Compound & System & Method & Remark & γ_surf (mean of both faces, relative to the crystal and free HCl and H2O at 0 K) [J m-2] & Energy above the monoclinic bulk (space group P21/c), with HCl and H2O referenced to the free molecules at 0 K [meV per cation] & Energy of the parent bulk crystal relative to the bulk monoclinic (P21/c) phase [meV per cation] & ΔE per O → 2 Cl exchange vs. the bare slab (HCl in, H2O out, negative if favorable) [eV] & Vacuum level difference between the polar faces (positive minus negative) [eV] \\
\hline
a free-standing (100) film of 6 cation layers cut from polar orthorhombic (Pca21) Hf0.5Zr0.5O2 & polar axis c, Hf and Zr in alternate planes, with 1 × (O replaced by 2 Cl) on each face per 26 Å² cell & r2SCAN on r2SCAN+rVV10 geometries & not checked against measurements & 1.11 & 349.4 & 54.6 & -0.781 & -0.31 \\